| Formula | Functional | Result |
|---|---|---|
| O* on Ti(0001) | r²SCAN (our DFT code, four layers) | energy of adsorption of oxygen at 1/4 ML surface coverage -6.39 eV; adsorption energy of oxygen on increasing the coverage from 1/4 to 1/2 ML -6.09 eV; adsorption energy E_ads of the O added between 1/2 and 1 ML -5.25 eV; work function change at 1/4 ML -0.28 eV; frequency of the oxygen vibration normal to the surface at 1/4 ML coverage 473 cm-1 |
| O/Pd(111) system at an applied strain of -3% | r²SCAN (our DFT code, four layers) | energy of adsorption of oxygen at 1/4 ML surface coverage -1.33 eV; adsorption energy of oxygen on increasing the coverage from 1/4 to 1/2 ML -0.45 eV; adsorption energy E_ads of the O added between 1/2 and 1 ML 1.04 eV; work function change at 1/4 ML 0.52 eV; frequency of the oxygen vibration normal to the surface at 1/4 ML coverage 494 cm-1 |
| adsorbed oxygen on a single-layer Mg skin on Pt(111) (slab strained by +8.2%) | PET-MAD (a learned potential) | energy of adsorption of oxygen at 1/4 ML surface coverage -5.30 eV; adsorption energy of oxygen on increasing the coverage from 1/4 to 1/2 ML -4.96 eV; adsorption energy E_ads of the O added between 1/2 and 1 ML -3.73 eV; frequency of the oxygen vibration normal to the surface at 1/4 ML coverage 399 cm-1 |
| O/Zn(1 ML)/Ru(0001) | the mean of r²SCAN and BEEF-vdW | energy of adsorption of oxygen at 1/4 ML surface coverage -1.83 eV; frequency of the oxygen vibration normal to the surface at 1/4 ML coverage 417 cm-1; surface–subsurface layer swap energy with adsorbed O 0.40 eV per atom |
| O/Nb(110) system at an applied strain of +5% | BEEF-vdW (Quantum ESPRESSO) | energy of adsorption of oxygen at 1/4 ML surface coverage -5.13 eV; work function change at 1/4 ML -0.14 eV |
| O/Zr(0001) system at an applied strain of +2% | BEEF-vdW (VASP) | energy of adsorption of oxygen at 1/4 ML surface coverage -5.75 eV; adsorption energy of oxygen on increasing the coverage from 1/4 to 1/2 ML -5.62 eV; adsorption energy E_ads of the O added between 1/2 and 1 ML -5.22 eV; work function change at 1/4 ML -0.08 eV |
| O/Ag(111) system at an applied strain of +2% | HSE06 (VASP) | energy of adsorption of oxygen at 1/4 ML surface coverage 0.179 eV; work function change at 1/4 ML 1.35 eV |
| O-covered W–V–W(110) surface under a strain of -4.9% | PET-MAD (a learned potential) | energy of adsorption of oxygen at 1/4 ML surface coverage -4.87 eV; adsorption energy of oxygen on increasing the coverage from 1/4 to 1/2 ML -4.66 eV; adsorption energy E_ads of the O added between 1/2 and 1 ML -4.07 eV; frequency of the oxygen vibration normal to the surface at 1/4 ML coverage 543 cm-1 |
| O* on +6%-strained Mo_ML/W/Mo(110) | r²SCAN (VASP, free layers: 2, layers: 4, spin orbit: False) | energy of adsorption of oxygen at 1/4 ML surface coverage -4.50 eV; adsorption energy of oxygen on increasing the coverage from 1/4 to 1/2 ML -4.24 eV; adsorption energy E_ads of the O added between 1/2 and 1 ML -3.72 eV; frequency of the oxygen vibration normal to the surface at 1/4 ML coverage 450 cm-1 |
| oxygen on a monolayer of Li on Au on Ag(111) at +2% strain | PET-MAD (a learned potential) | energy of adsorption of oxygen at 1/4 ML surface coverage -4.68 eV; adsorption energy of oxygen on increasing the coverage from 1/4 to 1/2 ML -3.17 eV; adsorption energy E_ads of the O added between 1/2 and 1 ML -1.90 eV; frequency of the oxygen vibration normal to the surface at 1/4 ML coverage 320 cm-1 |
| oxygen on Al(111) | r²SCAN (VASP) | energy of adsorption of oxygen at 1/4 ML surface coverage -4.48 eV; work function change at 1/4 ML 0.26 eV |
| adsorbed oxygen on a single-layer Au skin on Hf(0001) (slab strained by -4%) | PET-MAD (a learned potential) | energy of adsorption of oxygen at 1/4 ML surface coverage -0.878 eV; adsorption energy of oxygen on increasing the coverage from 1/4 to 1/2 ML -0.378 eV; adsorption energy E_ads of the O added between 1/2 and 1 ML 1.03 eV; frequency of the oxygen vibration normal to the surface at 1/4 ML coverage 317 cm-1 |
| O/Ir_2ML/Pt(111) (+0.6% strain) | PET-MAD (a learned potential) | energy of adsorption of oxygen at 1/4 ML surface coverage -2.84 eV; adsorption energy of oxygen on increasing the coverage from 1/4 to 1/2 ML -2.14 eV; adsorption energy E_ads of the O added between 1/2 and 1 ML -1.23 eV; frequency of the oxygen vibration normal to the surface at 1/4 ML coverage 442 cm-1 |
| O/Re(0001) system at an applied strain of -4.8% | PET-MAD (a learned potential) | energy of adsorption of oxygen at 1/4 ML surface coverage -4.43 eV; adsorption energy of oxygen on increasing the coverage from 1/4 to 1/2 ML -4.29 eV; adsorption energy E_ads of the O added between 1/2 and 1 ML -3.60 eV; frequency of the oxygen vibration normal to the surface at 1/4 ML coverage 587 cm-1 |
| adsorbed oxygen on a single-layer Ni skin on Cu(111) (slab strained by +7.5%) | r²SCAN (VASP) | energy of adsorption of oxygen at 1/4 ML surface coverage -3.25 eV; work function change at 1/4 ML 0.54 eV |
| O* on Ni_ML/Rh/Ni(111) | PET-MAD (a learned potential) | energy of adsorption of oxygen at 1/4 ML surface coverage -3.94 eV; adsorption energy of oxygen on increasing the coverage from 1/4 to 1/2 ML -2.73 eV; adsorption energy E_ads of the O added between 1/2 and 1 ML -0.634 eV; frequency of the oxygen vibration normal to the surface at 1/4 ML coverage 554 cm-1 |
| adsorbed oxygen on a single-layer Mg skin on Au(111) (slab strained by +2%) | PET-MAD (a learned potential) | energy of adsorption of oxygen at 1/4 ML surface coverage -5.20 eV; adsorption energy of oxygen on increasing the coverage from 1/4 to 1/2 ML -5.20 eV; adsorption energy E_ads of the O added between 1/2 and 1 ML -4.10 eV; frequency of the oxygen vibration normal to the surface at 1/4 ML coverage 365 cm-1 |
| oxygen on a monolayer of Pd on Ni on Co(0001) at +1.5% strain | PET-MAD (a learned potential) | energy of adsorption of oxygen at 1/4 ML surface coverage -2.30 eV; adsorption energy of oxygen on increasing the coverage from 1/4 to 1/2 ML -0.524 eV; adsorption energy E_ads of the O added between 1/2 and 1 ML 2.33 eV; frequency of the oxygen vibration normal to the surface at 1/4 ML coverage 347 cm-1 |
| adsorbed oxygen on a single-layer W skin on Ru(0001) (slab strained by +1%) | BEEF-vdW (Quantum ESPRESSO) | energy of adsorption of oxygen at 1/4 ML surface coverage -4.03 eV; work function change at 1/4 ML 0.00 eV |
| O/Cu(1 ML)/Ru(0001) | r²SCAN (our DFT code, four layers) | energy of adsorption of oxygen at 1/4 ML surface coverage -2.17 eV; adsorption energy of oxygen on increasing the coverage from 1/4 to 1/2 ML -1.06 eV; adsorption energy E_ads of the O added between 1/2 and 1 ML 0.515 eV; work function change at 1/4 ML 0.78 eV |
| adsorbed oxygen on a single-layer Lu skin on Sc(0001) (slab strained by +7%) | r²SCAN (VASP, four layers) | energy of adsorption of oxygen at 1/4 ML surface coverage -6.66 eV; adsorption energy of oxygen on increasing the coverage from 1/4 to 1/2 ML -6.51 eV; adsorption energy E_ads of the O added between 1/2 and 1 ML -6.39 eV |
| oxygen on Fe(110) at -4.8% strain | PET-MAD (a learned potential) | energy of adsorption of oxygen at 1/4 ML surface coverage -4.36 eV; adsorption energy of oxygen on increasing the coverage from 1/4 to 1/2 ML -2.98 eV; adsorption energy E_ads of the O added between 1/2 and 1 ML -1.83 eV; frequency of the oxygen vibration normal to the surface at 1/4 ML coverage 620 cm-1 |
| adsorbed oxygen on a single-layer Al skin on Rh(111) (slab strained by +0.7%) | the mean of r²SCAN and BEEF-vdW | energy of adsorption of oxygen at 1/4 ML surface coverage -4.73 eV; adsorption energy of oxygen on increasing the coverage from 1/4 to 1/2 ML -4.63 eV; adsorption energy E_ads of the O added between 1/2 and 1 ML -4.82 eV; work function change at 1/4 ML 0.27 eV; frequency of the oxygen vibration normal to the surface at 1/4 ML coverage 479 cm-1; surface–subsurface layer swap energy with adsorbed O 0.97 eV per atom |
| oxygen on a monolayer of V on Tc on V(110) | HSE06 (VASP) | energy of adsorption of oxygen at 1/4 ML surface coverage -5.61 eV; adsorption energy of oxygen on increasing the coverage from 1/4 to 1/2 ML -4.60 eV; work function change at 1/4 ML -0.19 eV |